Computed values

Within ωB97M-V//ωB97X-D3(BJ), gaseous RhH(acac)(NH2) (acac: acetylacetonate) is found to have a singlet–triplet splitting E(T) − E(S) of 28.2 kJ mol⁻¹.